Calculated properties

Mo(110) with one threefold-site O atom per two top-layer Mo atoms (2×1 periodicity), C atom (in CO; bonded to O, and to 3 Mo of the surface) of reacted tricarbonyl(2,3-dimethylbutadiene)ruthenium (split into C8H10O2Ru (on Mo and O) and CO (on Mo)), adsorbate coverage of 0.89 per nm² / RPBE ΔSCF on r²SCAN+rVV10 geometries (remark: not checked against measurements; other products may be lower) / C 1s XPS chemical shift vs. C bonded to O and Ru in the free Ru(dmbd)(CO)3 molecule, corrected by adding the bare surface's work function: -2.59 eV